formula  space group  case  method  remark  work function φ [eV]
Pd$_7$ZrAs$_2$ (100)  No. 139  6.1 Å thin film  HSE06  -  4.36
Ag$_8$Au  -  (110)-cut slab, t$_{film}$ ≈ 12 Å, surface ∥ parent {100}_cubic, outermost Ag → In  PBEsol  -  3.93
Au$_2$RhNb$_2$ (001)  No. 71  14.3 Å thin film  HSE06  -  4.91
Ag$_4$AuPd (010)  No. 12  6.1 Å thin film  HSE06  doubtful  4.31
YZr4Ru5  P4/mmm  (110) surface, 9.2 Å film  BEEF-vdW  -  4.23
Mo$_6$W$_3$Nb$_2$ (100)  No. 12  14.2 Å thin film  PBEsol  -  4.05
WCr  Imma  (001) surface, 4.3 Å film  HSE06  -  4.74
Al$_2$Pd$_8$Hf (010)  No. 71  10.3 Å thin film  r²SCAN+SOC  -  4.53
AlAg (100)  No. 129  8.6 Å thin film  r²SCAN+D3(BJ)+SOC  -  4.08
Al$_2$CoMn$_2$B$_2$ (100)  No. 65  7.1 Å thin film  r²SCAN  -  4.37
Mn2Ga2Sn  -  (0001) film, about 15 Å thick (on the ordered crystal's own axes), with Pb for the outermost Ga  vdW-DF2  -  4.42
MoWGe$_4$  -  (110)-cut slab, about 9 Å thick, with titanium in place of the outermost molybdenum  HSE12  -  3.96